Computed values

Ru in P6_3/mmc, no. 194, under a constant hydrostatic pressure of 4 GPa, in tension along [0001], other stresses relaxed, stress and strain counted from the hydrostatic state by DFT-PBEsol (remark: not checked against measurements; in r2SCAN an instability sets in before the peak) => tensile σ_ideal (first true-stress peak) 57.8 GPa, nominal tensile strain at the stress maximum 17.5 %
amorphous Si3N4 with surface densities of 4.3 NH2 and 4.3 NH per nm², reaction [C2F3O2]* + Mo(CO)6 → [C2F3O2]Mo(CO)5* + CO at a full inhibitor layer of CF3COOH (bound by CF3COOH + NH2* → C2O2F3* + NH3; 3.4 per nm²), less one molecule per cell,, 1.16 nm² cell by optB88-vdW//r2SCAN+rVV10 (remark: not checked against measurements; its edge-sharing tetrahedra may be unusually reactive; one patch of a glass that a learned potential made; the slab has a lower form) => energy of the transition state with respect to the separated reactants 0.64 eV, energy barrier with respect to the adsorbed state 1.48 eV, final-state energy with products adsorbed, relative to reactants at infinite separation 0.11 eV, ΔE, separated reactants → separated products 0.42 eV
single Sc atom on freestanding pristine monolayer 1H-WSe2 by r2SCAN+rVV10 (remark: this method missed its lab check) => adsorption energy at the most stable site, relative to the isolated atom (positive = bound) 1.58 eV, transition-state energy for penetration relative to the free atom 0.00 eV, E_f at the lowest-energy site (μ_Sc = bulk Sc) 2.62 eV, transition-state energy of through-layer migration, bulk scandium as reference 4.19 eV
gas-phase DEA channel GeCl3(NiPr2) + e⁻ → GeCl3⁻ + NiPr2 by B2GP-PLYP-D3(BJ)//ωB97X-D3(BJ) (remark: not checked against measurements) => thermochemical reaction threshold ΔE(0 K) -0.67 eV
Ge(GeH3)2F-GeH3 + CH3COOOH reaction (aqueous Ge-Ge oxidation, cluster model of Ge), 3 further explicit waters, etchant at 1 mol/L, one-step oxidation by ωB97M-V/SMD//B3LYP-D4 (remark: this method missed its lab check; probably too high, as this functional overestimates saddles with a long O-O bond; ωB97M-V's barriers for Ge and SiGe are far above those from measured etch rates) => gas-phase ΔEel part of the activation Gibbs energy at 25 °C 129.3 kJ/mol, implicit solvation contribution to the free energy barrier at 25 °C -56.7 kJ/mol, ΔZPE‡ at 25 °C -0.9 kJ/mol, thermal enthalpy contribution to the Gibbs free energy of activation at 25 °C 1.5 kJ/mol, −TΔS contribution to ΔG‡ at 25 °C 54.8 kJ/mol
zinc blende ZnO doped with 75% Mg on the cation sites, stress-free, one quasi-random Mg36Zn12O48 cell by DFT-PBEsol (remark: not checked against measurements) => a-axis lattice parameter 4.564 Å
nitrogen incorporated in place of oxygen in an amorphous oxide of In, Ga and Zn in the atomic ratio 1:1:2, at an O site originally bonded to Ga at 1.86 Å, Ga at 1.88 Å, Zn at 1.99 Å, Fermi level at the conduction band minimum, against ½N2 and ½O2 by DFT-r2SCAN (remark: a learned potential made the glass; not checked against measurements, and a related check on crystals missed; one site in one model) => formation energy in charge state -1 3.88 eV
the gas-phase dissociative ionization e⁻ + WHCl2 → WCl2⁺ + H + 2 e⁻ by ωB97M-V//ωB97X-D3(BJ) (remark: not checked against measurements) => thermochemical reaction threshold ΔE(0 K) 11.04 eV